Calculated properties

At the DFT (LDA) level, Y2CuO2 in I4/mmm (on the lattice of Y2AuO2) shows a density of states within about 0.2 eV of the Fermi level of 0.221 states/eV per atom.
According to DFT (LDA), hexagonal SnZr3 in P63/mmc has a density of states within about 0.2 eV of the Fermi level of 0.809 states/eV per atom.
According to optPBE-vdW, tetragonal MgHf in P4/nmm has a density of states within about 0.2 eV of the Fermi level of 0.542 states/eV per atom and a mean Fermi velocity of 4.172 10⁵ m/s.
At the rev-vdW-DF2 level, HfSi7 in Fm-3m shows a density of states within about 0.2 eV of the Fermi level of 0.400 states/eV per atom.